formula; space group; case; theory; result; lab value
CoHPO3·H2O; Pc; -; r²SCAN+U+rVV10; "ρ 2.68 g cm⁻³; energy above the convex hull of competing phases 42 meV per atom"; -
Hf3Ti2C; P6_3/mmc; -; PBEsol; "ρ 10.38 g cm⁻³; energy above the convex hull of competing phases 79 meV per atom; electronic DOS g(EF) 1.20 per eV per atom"; -
TaMo3PdHg; P2/m; -; r²SCAN; "ρ 12.94 g cm⁻³; energy above the convex hull of competing phases 154 meV per atom; cohesive energy (E_coh) 4.93 eV per atom; electronic DOS g(EF) 0.60 per eV per atom"; -
Ce8Pt2ZrO20; C2/m; -; r²SCAN; "ρ 7.83 g cm⁻³; cohesive energy (E_coh) 6.67 eV per atom"; -
TaS2Br2; C2/m; -; r²SCAN+rVV10; "ρ 5.57 g cm⁻³; energy above the convex hull of competing phases 21 meV per atom; cohesive energy (E_coh) 4.44 eV per atom"; -
Cu2Ti6O13; C2/m; -; r²SCAN; "ρ 3.87 g cm⁻³; energy above the convex hull of competing phases 37 meV per atom; cohesive energy (E_coh) 6.36 eV per atom"; -
CuVS3; C222_1; -; r²SCAN; "ρ 3.09 g cm⁻³; energy above the convex hull of competing phases 139 meV per atom; cohesive energy (E_coh) 4.15 eV per atom"; -
Na2Ba5Pt4Zn4C12; P-3m1; no spin; r²SCAN+rVV10; "ρ 6.24 g cm⁻³; cohesive energy (E_coh) 5.43 eV per atom; electronic DOS g(EF) 0.267 per eV per atom"; -
NaCu3S2; I-42d; -; r²SCAN; "ρ 4.49 g cm⁻³; energy above the convex hull of competing phases 44 meV per atom; cohesive energy (E_coh) 3.61 eV per atom"; -
Sc2Zr5O13; R3; -; r²SCAN; "ρ 5.45 g cm⁻³; energy above the convex hull of competing phases 38 meV per atom; cohesive energy (E_coh) 7.40 eV per atom"; Sc2Zr5O13 (R-3): density 5420 kg/m³
Tb2C2Te; C2/c; -; r²SCAN; "ρ 7.67 g cm⁻³; energy above the convex hull of competing phases -41 meV per atom; electronic DOS g(EF) 0.20 per eV per atom"; -
Ti3Si21N32; P-6; -; HSE06; "ρ 3.26 g cm⁻³; energy above the convex hull of competing phases 55 meV per atom"; -
CsLiBa2TiNb2O10; C2/m; -; r²SCAN; "ρ 5.66 g cm⁻³; energy above the convex hull of competing phases 17 meV per atom; cohesive energy (E_coh) 6.10 eV per atom"; -
Rb2Zn3Sn2S8; C2; -; r²SCAN; "ρ 3.94 g cm⁻³; energy above the convex hull of competing phases 51 meV per atom; cohesive energy (E_coh) 3.30 eV per atom"; -
KCuCO3; Ibca; -; r²SCAN; "ρ 3.37 g cm⁻³; energy above the convex hull of competing phases 16 meV per atom; cohesive energy (E_coh) 4.94 eV per atom"; -
CuRhP2O7; P21; -; r²SCAN+rVV10; "ρ 4.46 g cm⁻³; energy above the convex hull of competing phases 66 meV per atom; cohesive energy (E_coh) 5.10 eV per atom"; -
spinel dilithium molybdate; -; -; r²SCAN+U; "ρ 3.87 g cm⁻³; energy above the convex hull of competing phases 16 meV per atom"; Li2MoO4 (R-3): density 3.03 g/cm³ (single crystal)
BiSbO3; Pna2_1; -; r²SCAN; "ρ 7.09 g cm⁻³; energy above the convex hull of competing phases 16 meV per atom; cohesive energy (E_coh) 4.03 eV per atom"; -
MnP-type molybdenum monoarsenide; -; -; r²SCAN; "ρ 8.72 g cm⁻³; energy above the convex hull of competing phases 43 meV per atom; cohesive energy (E_coh) 4.51 eV per atom; electronic DOS g(EF) 0.51 per eV per atom"; -
cadmium indium sulfide; Fd-3m; -; r²SCAN+rVV10; "ρ 4.86 g cm⁻³; energy above the convex hull of competing phases -43 meV per atom; cohesive energy (E_coh) 3.52 eV per atom"; density 5 g/cm³
Sr4HfIr2TaO12; P-1; -; r²SCAN; "ρ 8.36 g cm⁻³; energy above the convex hull of competing phases 12 meV per atom; cohesive energy (E_coh) 6.20 eV per atom; electronic DOS g(EF) 0.29 per eV per atom"; -
HfO2; Pnma; -; r²SCAN; "ρ 8.29 g cm⁻³; cohesive energy (E_coh) 7.68 eV per atom"; HfO2 (phase not stated): density 10.2 g/cm³, cohesive energy 7.98 eV per atom (atomization enthalpy at 298 K, from measured heats, thermochemical cycle)
nickel digermanide; Fm-3m; -; r²SCAN; "ρ 7.39 g cm⁻³; energy above the convex hull of competing phases 63 meV per atom; cohesive energy (E_coh) 4.25 eV per atom; electronic DOS g(EF) 0.34 per eV per atom"; -
α-strontium metasilicate; C2/c; -; r²SCAN; "ρ 3.65 g cm⁻³; energy above the convex hull of competing phases -57 meV per atom; cohesive energy (E_coh) 6.27 eV per atom"; density 3.65 g/cm³ (monoclinic)